Simulation summary

crystal; symmetry; system; functional; remark; hole mass (harmonic mean over directions) [m_e]
SnGeSiN4; Pm; -; r2SCAN; doubtful; 1.875
CdCs2I6Sn; P4/m; -; PBE+D3; -; 0.318
BiSb3SeTe5; R3m; uniaxially strained by +1.5% along [001]; PBE+D3(BJ); doubtful: the gap is so narrow that the bands may be inverted; 0.099
GaN3ScY; C2/m; -; MS2; -; 0.451